Simulation summary

InTiHfN (#164), neutral hafnium-on-titanium antisite defect (Hf<sub>Ti</sub>), 32-atom cell, from the pure elements by PBEsol -> E<sub>f</sub> 0.24 eV
AgBO<sub>2</sub> (#15), (001) surface, 11.4 Å film by PBEsol -> ionization potential 6.37 eV
Ni<sub>3</sub>PdSe<sub>6</sub> (#146), neutral nickel vacancy (V<sub>Ni</sub>) (site 3 of 3), 30-atom cell by r2SCAN -> density of states within about 0.4 eV of the Fermi energy 0.556 states/eV per atom
A15 SnNb<sub>3</sub> (#223), tin-site gold (Au<sub>Sn</sub>), 1 in 8 by HSEsol -> density of states within about 0.4 eV of the Fermi energy 0.873 states/eV per atom